Task: estimate the PBEsol ΔSCF on r²SCAN+rVV10 geometries result for a surface Hf atom (bonded to 6 O, and to N of the adsorbate; 1.8 Å below the adsorbate-free surface's top heavy atom) beside the adsorbed product of the step O-H* + Ta(NMe2)5 → O-Ta(NMe2)4* + HNMe2 on hydroxylated monoclinic HfO2(-111), with 2.3 terminal OH, 2.3 bridging OH and 2.3 H2O per nm² (coverage 0.76 per nm²) (remark: its lab check passed, but had no case like this; the product may have lower forms; less sure for a transition metal in a compound).
Answer: ΔEB(Hf 4f7/2) relative to the substrate line 0.15 eV

Q: What does DD-r²SCAN give for Ge on Al's site next to S on N's site in wurtzite AlN [P63mc] (in its lowest form at each charge) (remark: the pair may not be bound; not checked against measurements)?
A: The transition level ε(2+/0) measured from the VBM is 4.46 eV, the pressure coefficient of the (+2/0) transition level relative to the valence band maximum is 13 meV/GPa and the pressure dependence of the (+2/0) level depth below EC, d(EC − ET)/dP is 30 meV/GPa.

Task: estimate the r²SCAN ΔSCF on r²SCAN+rVV10 geometries result for a C atom (bonded to H and 2 C, and to 3 W of the surface) of intact adsorbed (benzene)(1,3-cyclohexadiene)ruthenium on bare (110)-oriented tungsten surface (0.88 nm⁻² coverage) (remark: not checked against measurements; partly dissociated, with a bond stretched by over 18%).
Answer: core-level C 1s binding-energy shift (relative to C bonded to H, 2 C and Ru in gaseous Ru(C6H6)(chd), a mean over 6 such atoms, after adding the adsorbate-free surface's work function) -0.66 eV, initial-state part of the C 1s shift (relative to C bonded to H, 2 C and Ru in gaseous Ru(C6H6)(chd), a mean over 6 such atoms, after adding the adsorbate-free surface's work function) 1.86 eV and final-state (screening) part of the C 1s shift (relative to C bonded to H, 2 C and Ru in gaseous Ru(C6H6)(chd), a mean over 6 such atoms, after adding the adsorbate-free surface's work function) -2.52 eV

Task: estimate the LDA result for Ca/Ti co-substituted wurtzite GaN with cation-site fractions of 8.33% Ca and 8.33% Ti ((0001) film, 0% biaxial strain, one Ga40Ca4Ti4N48 SQS) (remark: the same calculation in HSE06 missed its lab check).
Answer: calculated bandgap energy (counting any defect levels) 1.72 eV

Task: estimate the LAK on r²SCAN geometries result for heavily Pb-doped GaN (P6₃mc) at a doping level of 6.1×10²⁰ cm⁻³ (1.39% of Ga replaced) (neutral dopants arranged periodically, fixed undoped r2SCAN cell, without spin-orbit interaction) (remark: not checked against measurements).
Answer: dopant-induced VB edge shift (host-core reference) 0.000 eV, valence-band-edge spectral weight after doping 98 %, Pb-projected weight of the valence-band edge 0.4 % and difference in valence band edge energy between spin channels (minority minus majority) 0.019 eV

Task: estimate the r2SCAN result for the 10 non-hydroxyl O atoms (those within 4 Å of the defect) at interstitial H (charge +1; as a hydroxyl; nearest metals Zn at 2.5 Å, Zn at 2.5 Å, Ga at 2.5 Å, In at 2.7 Å and In at 3.2 Å) in amorphous oxide with a metal composition of In:Ga:Zn = 2:1:2 (remark: not checked against measurements; a learned potential made the glass; without the cell's charged background, about 0.2 eV higher per unit of positive charge).
Answer: average defect-induced change in the initial-state O 1s binding energy of the same atoms 0.12 eV

Task: estimate the RPBE//rev-vdW-DF2 result for the TiI4* → TiI3* + I* step on Al-terminated Al3Ti(110) at a CH3CH(CH2)CH3 precoverage of 3.6 nm⁻² (lateral cell area: 1.4 nm²) (remark: it binds differently on the clean surface).
Answer: change in apparent activation energy relative to the clean surface, both measured from the gas phase 2.66 eV

Task: estimate the PBEsol ΔSCF on r²SCAN+rVV10 geometries result for an I atom (bonded to Si of the surface) of reacted TiI4 (split into I2Ti (on Ni and Si), I (on Si) and I (on Ni)) on clean NiSi(010) (Pnma setting, b the shortest axis) (0.89 nm⁻² coverage) (remark: its lab check passed, but had no case like this; the thin slab distorts; the surface is metastable, as it has a lower form; other products may be lower).
Answer: I 3d5/2 BE (vs. EF, one-point calibration to experiment) 619.29 eV

Q: What does r²SCAN+rVV10 give for the etch step (*Ge)SiI3 + I(g) → *Ge• + SiI4(g) (I• breaking the last Si-Ge back bond, from the Si side) on Ge(111) with one H on each top Ge atom (A = 1.25 nm² per surface cell) (remark: this method missed its lab check on barriers; a barrierless path may exist; semilocal DFT tends to lower or remove radicals' barriers)?
A: The intrinsic barrier from the adsorbed state is 0.56 eV and the overall barrier including desorption (largest rise from any state to a later one) is 0.56 eV.

Task: estimate the RPBE result for Zn/Ag(111) (single adatom) (non-reacted adsorption configuration) (remark: the same calculation in r2SCAN+rVV10 missed its lab check).
Answer: adatom adsorption energy vs. free atom, sign chosen so that positive means bound 0.35 eV

Task: estimate the r²SCAN ΔSCF result for an O atom (of a hydroxyl; neighbours Zn at 2.01 Å (which has 4 O), Zn at 2.05 Å (4 O), In at 2.42 Å (5 O); H at 0.997 Å; 1.0 Å from the defect) at an O vacancy holding two H (charge +2; as one H on metal and a hydroxyl; the missing O was bonded to 2 In and 2 Zn; nearest metals In at 2.1 Å, In at 2.2 Å, Zn at 2.6 Å, Zn at 3.1 Å and Zn at 3.2 Å) in amorphous oxide with a metal composition of In:Ga:Zn = 2:1:3 (remark: a learned potential made the glass; without the cell's charged background, about 0.2 eV higher per unit of positive charge).
Answer: O 1s BE shift vs. mean O BE of the defect-free film 1.67 eV

Q: What does optB88-vdW on rev-vdW-DF2 geometries give for an ordered monolayer of the phosphonic acid C12H27O3P (R-PO(OH)2 → RPO3H* + ½ H2, R = dodecyl) on unfunctionalized TiC(100) (packing density 3.06 molecules/nm², 2 per supercell) (remark: not checked against measurements)?
A: The ΔE_rxn per molecule (vs uncoated surface + gas, negative if favourable) is -3.17 eV.